Simulation summary

Compound, Space group, Case, Method, Remark, Result
CsKCdO2, C2/m, -, N12, doubtful, mean electronic relative permittivity 3.762; long-wavelength refractive index (mean over directions) 1.940
ordered Mg0.2Cd0.8S0.4Se0.6, No. 160, under uniaxial strain of -4.5% in the [0001] direction, PBEsol, doubtful, mean electronic relative permittivity 6.744; long-wavelength refractive index (mean over directions) 2.597
Ca6GeO8, No. 225, -, PBEsol, -, mean electronic relative permittivity 3.661; long-wavelength refractive index (mean over directions) 1.913; birefringence (extraordinary less ordinary index) 0.000
MoYN3, No. 40, -, AM05, -, mean electronic relative permittivity 8.387; long-wavelength refractive index (mean over directions) 2.896
Al5In2As4P3, No. 160, "+1% biaxial strain parallel to (0001), zero out-of-plane strain", PBEsol, doubtful, mean electronic relative permittivity 9.992; long-wavelength refractive index (mean over directions) 3.161
InYF4, No. 15, -, PBEsol, -, mean electronic relative permittivity 2.938; long-wavelength refractive index (mean over directions) 1.714
ordered Na1.5Li0.5SrO2, No. 8, +1% equibiaxial strain in (100), r²SCAN+D3(BJ)-ATM, -, mean electronic relative permittivity 3.113; long-wavelength refractive index (mean over directions) 1.764
ScRbGeBr6, No. 149, -, LDA, -, mean electronic relative permittivity 3.765; long-wavelength refractive index (mean over directions) 1.940; birefringence (extraordinary less ordinary index) -0.318